We ran vdW-DF-cx on tetragonal VZrTa2N4 (#99) (remark: not the ground state; doubtful) and found that its density of states within about 0.2 eV of the Fermi energy is 0.542 states/eV per atom.
We ran PBEsol+SOC on orthorhombic V3WN4 (#35) and found that its density of states within about 0.2 eV of the Fermi energy is 0.329 states/eV per atom.